crystal, symmetry, case, method, electron affinity [eV]
PbGeI4, C2/m, "sheet, 2 layers", r²SCAN, 3.8
SrCuInSe3, P21/m, "(010) surface, 8.1 Å film", r²SCAN, 3.6